Calculated properties

r²SCAN+rVV10 predicts that MnVSe<sub>3</sub> (space group P2<sub>1</sub>/m) (+2.25% biaxial strain in the (001) plane) has a density of states within about 0.2 eV of the Fermi level of 0.363 states/eV per atom, a largest spin moment on one atom of 3.845 μB, an energy relative to the unstrained cell of 5.021 meV/atom and a mean in-plane stress, positive in tension of 1.679 GPa. DFT (LDA) gives V<sub>3</sub>C<sub>2</sub> (space group Cmcm) a density of states within about 0.2 eV of the Fermi level of 0.481 states/eV per atom. DFT (r2SCAN) predicts that Cr<sub>5</sub>Te<sub>4</sub> (space group I4/m) (remark: doubtful) has a density of states within about 0.2 eV of the Fermi level of 0.529 states/eV per atom, a spin polarisation near the Fermi level of -29.18 % and a largest spin moment on one atom of 2.408 μB. rev-vdW-DF2 gives NbSn<sub>2</sub>S<sub>4</sub>Se<sub>2</sub> (space group P3m1) a density of states within about 0.2 eV of the Fermi level of 0.394 states/eV per atom. rSCAN gives PdAu<sub>2</sub>In (space group P3m1) (-2.25% uniaxial strain along [11-20]) a density of states within about 0.2 eV of the Fermi level of 0.344 states/eV per atom and a mean Fermi velocity of 7.842 10⁵ m/s. revTPSS gives Nb<sub>2</sub>Co<sub>3</sub>Cu (space group R-3m) (-1% biaxial strain in the (10-10) plane) a density of states within about 0.2 eV of the Fermi level of 1.315 states/eV per atom. revTPSS gives MoPt (space group Pmma) (-0.5% uniaxial strain along [100]) a density of states within about 0.2 eV of the Fermi level of 0.722 states/eV per atom and a mean Fermi velocity of 3.724 10⁵ m/s. MS-PBEl gives SrIr4P3 (space group P4/mmm) a density of states within about 0.2 eV of the Fermi level of 0.355 states/eV per atom. DFT (LDA) predicts that Pd<sub>2</sub>AuNiSn<sub>4</sub> (space group P-3m1) has a density of states within about 0.2 eV of the Fermi level of 0.437 states/eV per atom. MS0 gives Al<sub>4</sub>TaC<sub>5</sub> (space group I4/m) a density of states within about 0.2 eV of the Fermi level of 0.466 states/eV per atom. r²SCAN+SOC gives Nb4Ta3Mo2 (space group P-3m1) (at 2 GPa) (remark: doubtful) a density of states within about 0.2 eV of the Fermi level of 0.993 states/eV per atom. DFT (r2SCAN) predicts that MgLa<sub>2</sub>Co<sub>2</sub> (space group Cmmm) has a density of states within about 0.2 eV of the Fermi level of 0.739 states/eV per atom, a spin polarisation near the Fermi level of -21.56 % and a largest spin moment on one atom of 1.354 μB.